{"formula": "KVMoO6", "sg": "Pnma", "xc": "DFT-HSE06", "calculated energy gap [eV]": 4.43}
{"formula": "GaScTe₃", "sg": "Cmc2₁, orthorhombic", "xc": "DFT-HSE06", "calculated E_g^dir [eV]": 0.86, "calculated E_g^SOC [eV]": 0.61}
{"formula": "La3AlO6", "sg": "Cmc21", "case": "ion: O, by: vacancy, directions: 1", "xc": "r2SCAN (on a learned potential's structures, which DFT didn't relax again where its forces were small, with any size correction from that potential's own relaxations)", "migration energy for vacancy-mediated O diffusion along the most favorable pathway [eV]": 0.65}
{"formula": "AsInTeZn", "sg": "R3m, rhombohedral", "xc": "r2SCANh", "ΔH_f [eV/atom]": -0.51}